Simulation summary

r2SCAN meta-GGA run on α-quartz GeO2 [P3121], Hf on Ge's site next to N on O's site (remark: the host may rearrange around Hf_Ge–N_O(+2)) finished: transition level above valence band (+2/+1) = 0.74 eV
r2SCAN+rVV10 with HSE06 band edges run on monoclinic Sb2S3 (antimony sulfide) [C2/m], Mg replacing Sb (Mg_Sb), Wyck. 4i, x/a = 0.25, y/b = 0, z/c = 0.68 finished: transition level above valence band (0/-1) = 0.02 eV, transition level below conduction band (0/-1) = 1.75 eV
r2SCAN with HSE06 band edges run on triclinic Au3ScO6 [P-1], O interstitial (O_i) (remark: further charges may be stable) finished: transition level above valence band (0/-1) = 2.08 eV, transition level below conduction band (0/-1) = 0.46 eV
DD-RSH-CAM run on monoclinic Y(SeO3)F [P2_1/m], F on the O site (F_O), atomic position 2e: 0.08, 0.25, 0.48 finished: transition level above valence band (+1/0) = 3.53 eV, transition level below conduction band (+1/0) = 4.14 eV, transition level above valence band (0/-1) = 4.73 eV, transition level below conduction band (0/-1) = 2.94 eV